First-principles data

| Crystal | Symmetry | Theory | Bandgap calculated with the HSE06 hybrid functional [eV] | experiment |
|---|---|---|---|---|
| PbS (lead sulphide) | P63/mmc | HSE06 | 0.33 | PbS (Fm-3m): band gap = 0.41 eV (bulk) |
| MgMoTeO6 (magnesium tellurite molybdate) | P21212 | HSE06 | 4.19 | - |
| Na5Bi2H | Amm2 | HSE06 | 0.32 | - |
| Li2VCl6 | P-31m | HSE06 | 1.61 | - |
| TeO2 (tellurium(IV) oxide) | P212121 | HSE06 | 4.26 | TeO2 (α, P41212): optical gap = 3.75 eV |
| K2TiCl6 (potassium hexachlorotitanate(IV)) | I4/m | HSE06 | 3.47 | - |
| K4HfTe3Br2 | Cmcm | HSE06 | 1.10 | - |
| Ag2Hg9Sb4I8 | P-4 | HSE06 | 1.40 | - |
| CaAuN | P42/mmc | HSE06 | 0.49 | - |
| Sn2I | P-3m1 | HSE06 | 0.08 | - |
| Bi2NiFeO6 | R3 | HSE06 | 1.49 | - |
| BaCu2Ge2O7 | Pnma | HSE06 | 4.11 | - |